First-principles data

ωB97X-D3(BJ) gives the gas-phase insertion SiCl(CH3)3 + SiH2 → CH3Si(CH3)2SiH2Cl a Hirshfeld charge on the less positive Si at the reaction site in the product of 0.22 e and a Hirshfeld charge on the more positive Si at the reaction site in the product of 0.29 e.